{"compound": "PtS2 on MoTe2", "method": "HSE06 with r2SCAN's spin-orbit shift", "theoretical lower sheet's gap [eV]": 1.37, "theoretical upper sheet's gap [eV]": 2.62}
{"compound": "MoTeS/PtSeTe van der Waals heterostructure", "method": "HSE06 with r2SCAN's spin-orbit shift", "remark": "unreliable, as it has next to no gap", "theoretical lower sheet's gap [eV]": 1.13, "theoretical upper sheet's gap [eV]": 1.49}